First-principles data

| Crystal | System | Theory | Remark | Result |
|---|---|---|---|---|
| Pca2_1 Hf0.5Zr0.5O2(001) ferroelectric capacitor with RuAl(110) top and bottom electrodes in short circuit | 8 cation planes thick, ordered alloy, CsCl-type RuAl strained to fit the film, abrupt single-domain model, polarization counted from cubic fluorite, polarized from bottom to top, with one O vacancy in the outermost layer at the top interface, one per 79 Å², neutral cell, planes counted from the interface that the polarization points away from | r2SCAN+rVV10 | not checked against measurements | out-of-plane polar cation–anion displacement in cation layer 2 0.28 Å; out-of-plane polar cation–anion displacement in cation layer 3 0.29 Å; out-of-plane polar cation–anion displacement in cation layer 4 0.29 Å; out-of-plane polar cation–anion displacement in cation layer 5 0.30 Å; out-of-plane polar cation–anion displacement in cation layer 6 0.30 Å; out-of-plane polar cation–anion displacement in cation layer 7 0.31 Å |
| polar Pca2_1 Hf0.5Zr0.5O2(001) slab between the (110) faces of two molybdenum electrodes shorted together | 8 cation planes thick, ordered alloy, at -1% biaxial strain, bcc Mo strained to fit the film, abrupt single-domain model, polarization counted from cubic fluorite, planes counted from the interface that the polarization points away from | r2SCAN+rVV10 | not checked against measurements | out-of-plane polar cation–anion displacement in cation layer 2 0.28 Å; out-of-plane polar cation–anion displacement in cation layer 3 0.30 Å; out-of-plane polar cation–anion displacement in cation layer 4 0.30 Å; out-of-plane polar cation–anion displacement in cation layer 5 0.30 Å; out-of-plane polar cation–anion displacement in cation layer 6 0.31 Å; out-of-plane polar cation–anion displacement in cation layer 7 0.31 Å |
| ferroelectric o-phase (Pca21) Hf0.5Zr0.5O2 (001) layer between two grounded Ti-terminated TiN (111) contacts | 8 cation planes thick, ordered alloy, rock-salt TiN strained to fit the film, abrupt single-domain model, polarization counted from cubic fluorite, polarized from bottom to top, with one O vacancy between cation planes 4 and 5 from the bottom, on a site that is fourfold in the bulk, one per 79 Å², neutral cell, planes counted from the interface that the polarization points away from | r2SCAN+rVV10 | not checked against measurements; the film became distorted at an interface | out-of-plane polar cation–anion displacement in cation layer 2 0.25 Å; out-of-plane polar cation–anion displacement in cation layer 3 0.26 Å; out-of-plane polar cation–anion displacement in cation layer 4 0.26 Å; out-of-plane polar cation–anion displacement in cation layer 5 0.26 Å; out-of-plane polar cation–anion displacement in cation layer 6 0.26 Å; out-of-plane polar cation–anion displacement in cation layer 7 0.18 Å |
| ferroelectric o-phase (Pca21) Hf0.5Zr0.5O2 (001) layer between two grounded Ta-terminated TaN (111) contacts | 4 cation planes thick, ordered alloy, rock-salt TaN strained to fit the film, abrupt single-domain model, polarization counted from cubic fluorite, planes counted from the interface that the polarization points away from | r2SCAN+rVV10 | not checked against measurements; an electrode reconstructed | out-of-plane polar cation–anion displacement in cation layer 2 0.35 Å; out-of-plane polar cation–anion displacement in cation layer 3 0.36 Å |